Computed values

Within r2SCAN+rVV10, polar orthorhombic HfO<sub>2</sub> (space group Pca2_1) with 3.12% of the cations replaced by Ca and 6.25% by Nb (0 GPa, Hf<sub>29</sub>Nb<sub>2</sub>CaO<sub>64</sub> quasirandom supercell, single configuration, single domain, 1-axis on the long axis, 3-axis on the polarization vector as defined from cubic fluorite) (remark: not checked against measurements) is found to have an e<sub>33</sub> of -1.37 C m⁻², an e<sub>31</sub> of -1.70 C m⁻², an e<sub>32</sub> of -1.49 C m⁻², an e<sub>15</sub> of -0.23 C m⁻² and an e<sub>24</sub> of 0.69 C m⁻².
Within r2SCAN+rVV10, polar orthorhombic (Pca21) ZrO2 with Sr on 3.12% of the cation sites and compensating vacancies on 1.56% of the O sites ((111) film at +1% biaxial strain, one quasi-random Zr31SrO63 cell, single domain, axis 1 the long one and 3 along the polarization as counted from fluorite) (remark: not checked against measurements) is found to have an e<sub>33</sub> of -1.46 C m⁻², an e<sub>31</sub> of -1.75 C m⁻², an e<sub>32</sub> of -1.98 C m⁻², an e<sub>15</sub> of -0.31 C m⁻² and an e<sub>24</sub> of 0.65 C m⁻².
Y,Si-codoped polar orthorhombic (Pca2_1) ZrO<sub>2</sub> with Y on 6.25% and Si on 3.12% of the cation sites and compensating vacancies on 1.56% of the O sites (0 GPa, Zr<sub>29</sub>Y<sub>2</sub>SiO<sub>63</sub> quasirandom supercell, single configuration, single domain, 1-axis on the long axis, 3-axis on the polarization vector as defined from cubic fluorite) was studied in r2SCAN+rVV10 (remark: not checked against measurements; functionals disagree widely), where its e<sub>33</sub> equals -0.76 C m⁻².
Ti-substituted Pca2₁ ZrO<sub>2</sub>, 6.25% of cation sites ((111) layer strained biaxially by -1%, random alloy modelled by a single Zr<sub>30</sub>Ti<sub>2</sub>O<sub>64</sub> SQS, no domain walls, long axis as 1 and polarization direction as 3, fluorite taken as the nonpolar reference) was studied in r2SCAN+rVV10 (remark: not checked against measurements), where its e<sub>33</sub> equals -2.06 C m⁻², its e<sub>31</sub> equals -2.01 C m⁻², its e<sub>32</sub> equals -2.28 C m⁻², its e<sub>15</sub> equals -0.34 C m⁻² and its e<sub>24</sub> equals 0.76 C m⁻².
Within r2SCAN+rVV10, polar orthorhombic ZrO<sub>2</sub> (space group Pca2_1) with 6.25% of the cations replaced by Gd and 6.25% by Nb (0 GPa, Zr<sub>28</sub>Gd<sub>2</sub>Nb<sub>2</sub>O<sub>64</sub> quasirandom supercell, single configuration, single domain, 1-axis on the long axis, 3-axis on the polarization vector as defined from cubic fluorite) (remark: not checked against measurements) is found to have an e<sub>33</sub> of -1.82 C m⁻², an e<sub>31</sub> of -1.93 C m⁻², an e<sub>32</sub> of -2.02 C m⁻², an e<sub>15</sub> of -0.27 C m⁻² and an e<sub>24</sub> of 0.80 C m⁻².
Within r2SCAN+rVV10, Hf<sub>0.5</sub>Zr<sub>0.5</sub>O<sub>2</sub>:Sm (Pca2₁, 18.8% cation-site substitution, 4.69% of O sites vacant for charge balance) (0 GPa, Hf<sub>13</sub>Zr<sub>13</sub>Sm<sub>6</sub>O<sub>61</sub> quasirandom supercell, single configuration, single domain, 1-axis on the long axis, 3-axis on the polarization vector as defined from cubic fluorite) (remark: not checked against measurements; the polar phase is strongly distorted; a more distorted form of the stress-free polar phase is lower) is found to have an e<sub>33</sub> of -0.62 C m⁻², an e<sub>31</sub> of 0.64 C m⁻², an e<sub>32</sub> of -0.40 C m⁻², an e<sub>15</sub> of 0.11 C m⁻² and an e<sub>24</sub> of 0.68 C m⁻².
wurtzite Al0.83Sc0.17N with La on 2.08% of the cation sites (stress-free, one quasi-random Al39Sc8LaN48 cell, single domain) was studied in DFT (LDA) (remark: not checked against measurements), where its e<sub>33</sub> equals 2.16 C m⁻², its e<sub>31</sub> equals -0.72 C m⁻², its e<sub>15</sub> equals -0.39 C m⁻² and its clamped-film piezoelectric coefficient e<sub>31</sub>,f equals -1.78 C m⁻².
Ca and Ti co-doped wurtzite GaN (25% and 25% of cation sites, respectively) (fully relaxed, single Ga<sub>24</sub>Ca<sub>12</sub>Ti<sub>12</sub>N<sub>48</sub> SQS, single domain) was studied in r2SCAN+rVV10 (remark: not checked against measurements), where its e<sub>33</sub> equals 1.52 C m⁻², its e<sub>31</sub> equals -0.47 C m⁻², its e<sub>15</sub> equals -0.27 C m⁻² and its clamped-film piezoelectric coefficient e<sub>31</sub>,f equals -1.35 C m⁻².
B and Gd co-doped wurtzite AlN (8.33% and 8.33% of cation sites, respectively) (fully relaxed, single Al<sub>40</sub>B<sub>4</sub>Gd<sub>4</sub>N<sub>48</sub> SQS, single domain) was studied in DFT-r2SCAN (remark: not checked against measurements), where its e<sub>33</sub> equals 1.64 C m⁻², its e<sub>31</sub> equals -0.43 C m⁻², its e<sub>15</sub> equals -0.31 C m⁻² and its clamped-film piezoelectric coefficient e<sub>31</sub>,f equals -1.03 C m⁻².
Al-doped polar orthorhombic (Pca2_1) HfO<sub>2</sub> with Al on 6.25% of cation sites, compensating vacancies on 1.56% and uncompensated vacancies on 1.56% of the O sites (0 GPa, Hf<sub>30</sub>Al<sub>2</sub>O<sub>62</sub> quasirandom supercell, single configuration, single domain, 1-axis on the long axis, 3-axis on the polarization vector as defined from cubic fluorite) was studied in DFT-PBEsol (remark: not checked against measurements), where its e<sub>33</sub> equals -1.35 C m⁻², its e<sub>31</sub> equals -1.71 C m⁻², its e<sub>32</sub> equals -1.31 C m⁻², its e<sub>15</sub> equals -0.39 C m⁻² and its e<sub>24</sub> equals 0.78 C m⁻².
polar orthorhombic (Pca21) ZrO2 with Sn on 6.25% of the cation sites and uncompensated vacancies on 1.56% of the O sites (stress-free, one quasi-random Zr30Sn2O63 cell, single domain, axis 1 the long one and 3 along the polarization as counted from fluorite) was studied in DFT-r2SCAN (remark: not checked against measurements), where its e<sub>33</sub> equals -1.49 C m⁻², its e<sub>31</sub> equals -2.37 C m⁻², its e<sub>32</sub> equals -2.12 C m⁻², its e<sub>15</sub> equals -0.39 C m⁻² and its e<sub>24</sub> equals 0.67 C m⁻².
Within DFT-PBEsol, HfO<sub>2</sub>:Tb (Pca2₁, 12.5% cation-site substitution, 3.12% of O sites vacant for charge balance) (0 GPa, Hf<sub>28</sub>Tb<sub>4</sub>O<sub>62</sub> quasirandom supercell, single configuration, single domain, 1-axis on the long axis, 3-axis on the polarization vector as defined from cubic fluorite) (remark: not checked against measurements) is found to have an e<sub>33</sub> of -0.68 C m⁻², an e<sub>31</sub> of -0.03 C m⁻², an e<sub>32</sub> of -1.00 C m⁻², an e<sub>15</sub> of 0.26 C m⁻² and an e<sub>24</sub> of 0.69 C m⁻².
polar orthorhombic (Pca21) HfO2 with Lu on 12.5% of the cation sites and Nb on 12.5% of the cation sites (stress-free, one quasi-random Hf24Lu4Nb4O64 cell, single domain, axis 1 the long one and 3 along the polarization as counted from fluorite) was studied in DFT (LDA) (remark: not checked against measurements), where its e<sub>33</sub> equals -1.50 C m⁻², its e<sub>31</sub> equals -1.45 C m⁻², its e<sub>32</sub> equals -1.42 C m⁻², its e<sub>15</sub> equals -0.20 C m⁻² and its e<sub>24</sub> equals 0.78 C m⁻².
Within r2SCAN+rVV10, polar orthorhombic (Pca21) HfO2 with Si on 6.25% of the cation sites ((001) film at -1% biaxial strain, one quasi-random Hf30Si2O64 cell, single domain, axis 1 the long one and 3 along the polarization as counted from fluorite) (remark: not checked against measurements) is found to have an e<sub>33</sub> of -1.61 C m⁻², an e<sub>31</sub> of -2.19 C m⁻², an e<sub>32</sub> of -1.71 C m⁻², an e<sub>15</sub> of -0.46 C m⁻² and an e<sub>24</sub> of 0.96 C m⁻².
Within DFT-PBEsol, wurtzite Al<sub>0.75</sub>Sc<sub>0.25</sub>N with 2.08% B on the cation sublattice (fully relaxed, single Al<sub>35</sub>Sc<sub>12</sub>BN<sub>48</sub> SQS, single domain) (remark: not checked against measurements) is found to have an e<sub>33</sub> of 2.40 C m⁻², an e<sub>31</sub> of -0.75 C m⁻², an e<sub>15</sub> of -0.26 C m⁻² and a clamped-film piezoelectric coefficient e<sub>31</sub>,f of -2.14 C m⁻².
Within r2SCAN+rVV10, wurtzite GaN with Ca on 8.33% of the cation sites and Hf on 8.33% of the cation sites ((0001) film at 0% biaxial strain, one quasi-random Ga40Ca4Hf4N48 cell, single domain) (remark: not checked against measurements) is found to have an e<sub>33</sub> of 1.13 C m⁻², an e<sub>31</sub> of -0.47 C m⁻², an e<sub>15</sub> of -0.32 C m⁻² and a clamped-film piezoelectric coefficient e<sub>31</sub>,f of -0.88 C m⁻².
wurtzite AlN with 16.7% Y on the cation sublattice ((0001) growth plane, -1% biaxial strain, one quasi-random Al<sub>40</sub>Y<sub>8</sub>N<sub>48</sub> simulation cell, free of domain walls) was studied in DFT (LDA) (remark: not checked against measurements), where its e<sub>33</sub> equals 1.75 C m⁻², its e<sub>31</sub> equals -0.85 C m⁻², its e<sub>15</sub> equals -0.52 C m⁻² and its clamped-film piezoelectric coefficient e<sub>31</sub>,f equals -1.60 C m⁻².
Within DFT-r2SCAN, polar orthorhombic (Pca21) HfO2 with Gd on 3.12% of the cation sites and Nb on 3.12% of the cation sites (stress-free, one quasi-random Hf30GdNbO64 cell, single domain, axis 1 the long one and 3 along the polarization as counted from fluorite) (remark: not checked against measurements) is found to have an e<sub>33</sub> of -1.34 C m⁻², an e<sub>31</sub> of -2.02 C m⁻², an e<sub>32</sub> of -1.53 C m⁻², an e<sub>15</sub> of -0.31 C m⁻² and an e<sub>24</sub> of 0.67 C m⁻².
Within DFT-PBEsol, Ca and Ta co-doped wurtzite GaN (16.7% and 8.33% of cation sites, respectively) (fully relaxed, single Ga<sub>36</sub>Ca<sub>8</sub>Ta<sub>4</sub>N<sub>48</sub> SQS, single domain) (remark: not checked against measurements) is found to have an e<sub>33</sub> of 1.04 C m⁻², an e<sub>31</sub> of -0.43 C m⁻², an e<sub>15</sub> of -0.30 C m⁻² and a clamped-film piezoelectric coefficient e<sub>31</sub>,f of -0.88 C m⁻².
Within DFT-PBEsol, polar orthorhombic ZrO<sub>2</sub> (space group Pca2_1) with 12.5% of the cations replaced by Lu and 12.5% by Ta (0 GPa, Zr<sub>24</sub>Lu<sub>4</sub>Ta<sub>4</sub>O<sub>64</sub> quasirandom supercell, single configuration, single domain, 1-axis on the long axis, 3-axis on the polarization vector as defined from cubic fluorite) (remark: not checked against measurements) is found to have an e<sub>33</sub> of -1.53 C m⁻², an e<sub>31</sub> of -1.77 C m⁻², an e<sub>32</sub> of -1.68 C m⁻², an e<sub>15</sub> of -0.28 C m⁻² and an e<sub>24</sub> of 0.78 C m⁻².
Mg and Si co-doped wurtzite Al<sub>0.75</sub>Sc<sub>0.25</sub>N (8.33% and 8.33% of cation sites, respectively) (fully relaxed, single Al<sub>28</sub>Sc<sub>12</sub>Si<sub>4</sub>Mg<sub>4</sub>N<sub>48</sub> SQS, single domain) was studied in r2SCAN+rVV10 (remark: not checked against measurements), where its e<sub>33</sub> equals 2.27 C m⁻², its e<sub>31</sub> equals -0.71 C m⁻², its e<sub>15</sub> equals -0.28 C m⁻² and its clamped-film piezoelectric coefficient e<sub>31</sub>,f equals -1.90 C m⁻².
Within DFT (LDA), ZrO<sub>2</sub>:Ga (Pca2₁, 6.25% cation-site substitution, 1.56% of O sites vacant for charge balance) ((001) layer strained biaxially by -2%, random alloy modelled by a single Zr<sub>30</sub>Ga<sub>2</sub>O<sub>63</sub> SQS, no domain walls, long axis as 1 and polarization direction as 3, fluorite taken as the nonpolar reference) (remark: not checked against measurements; functionals disagree widely) is found to have an e<sub>33</sub> of -0.68 C m⁻².
wurtzite GaN with Lu on 8.33% of the cation sites ((0001) film at -3% biaxial strain, one quasi-random Ga44Lu4N48 cell, single domain) was studied in r2SCAN+rVV10 (remark: not checked against measurements), where its e<sub>33</sub> equals 0.50 C m⁻², its e<sub>31</sub> equals -0.68 C m⁻², its e<sub>15</sub> equals -0.48 C m⁻² and its clamped-film piezoelectric coefficient e<sub>31</sub>,f equals -0.83 C m⁻².
polar orthorhombic (Pca21) HfO2 with N on 1.56% of the anion sites and F on 1.56% of the anion sites (no applied stress, Hf<sub>32</sub>O<sub>62</sub>NF model cell, single-domain crystal, axis convention: 1 the longest axis, 3 parallel to P on the fluorite-referenced branch) was studied in DFT-r2SCAN (remark: not checked against measurements), where its e<sub>33</sub> equals -1.16 C m⁻², its e<sub>31</sub> equals -1.78 C m⁻², its e<sub>32</sub> equals -1.41 C m⁻², its e<sub>15</sub> equals -0.29 C m⁻² and its e<sub>24</sub> equals 0.60 C m⁻².